Computed values

crystal	symmetry	system	functional	magnetic moment [μB/atom]
MnCo<sub>4</sub>Ge<sub>6</sub>(001) surface	I-42m	8.5 Å thick	PBEsol	0.4